La2Ni4AlSn3 intermetallic (space group P-4m2) by r2SCAN meta-GGA => avg. Bader charge (La) 1.52 e, avg. Bader charge (Ni) -0.84 e, avg. Bader charge (Al) 1.05 e, avg. Bader charge (Sn) -0.24 e
Ca3Al2Sb4 (space group C2/c) by r2SCAN+rVV10 => avg. Bader charge (Ca) 1.43 e, avg. Bader charge (Al) 1.76 e, avg. Bader charge (Sb) -1.95 e
MgGeF4 (space group C2) by r2SCAN+rVV10 => avg. Bader charge (Mg) 1.80 e, avg. Bader charge (Ge) 1.52 e, avg. Bader charge (F) -0.83 e
ZrPdAuZn intermetallic (space group F-43m) by r2SCAN meta-GGA => avg. Bader charge (Zr) 1.79 e, avg. Bader charge (Pd) -0.89 e, avg. Bader charge (Au) -1.19 e, avg. Bader charge (Zn) 0.29 e
C12H12N6O8 (space group P21/c) by r2SCAN+rVV10 => avg. Bader charge (C) 1.00 e, avg. Bader charge (H) 0.28 e, avg. Bader charge (O) -1.08 e, avg. Bader charge (N) -1.13 e
C6H4N2O (space group P21/c) by r2SCAN+rVV10 => avg. Bader charge (C) 0.32 e, avg. Bader charge (H) 0.16 e, avg. Bader charge (O) -0.61 e, avg. Bader charge (N) -0.97 e
rubidium thallium neptunium fluoride (RbTlNpF6) (space group P-31c) by r2SCAN+U => avg. Bader charge (Rb) 0.92 e, avg. Bader charge (Tl) 0.91 e, avg. Bader charge (Np) 2.77 e, avg. Bader charge (F) -0.77 e
C9H14AgN5S3 (space group P63/m) by r2SCAN+rVV10 => avg. Bader charge (Ag) 0.50 e, avg. Bader charge (C) 0.35 e, avg. Bader charge (N) -1.25 e, avg. Bader charge (H) 0.16 e, avg. Bader charge (S) 0.14 e
potassium thallium neptunium oxide (K2TlNpO5) (space group Immm) by r2SCAN meta-GGA => avg. Bader charge (K) 0.85 e, avg. Bader charge (Tl) 0.78 e, avg. Bader charge (Np) 2.89 e, avg. Bader charge (O) -1.08 e
Y4NiCu3 intermetallic (space group Pm) by r2SCAN meta-GGA => avg. Bader charge (Y) 1.48 e, avg. Bader charge (Ni) -1.67 e, avg. Bader charge (Cu) -1.42 e
Ni2PtSn (space group Fm-3m) by r2SCAN meta-GGA => avg. Bader charge (Ni) 0.03 e, avg. Bader charge (Pt) -0.78 e, avg. Bader charge (Sn) 0.71 e
zinc nickel fluoride (ZnNiF5) (space group C2/c) by r2SCAN+U => avg. Bader charge (Zn) 1.59 e, avg. Bader charge (Ni) 1.77 e, avg. Bader charge (F) -0.67 e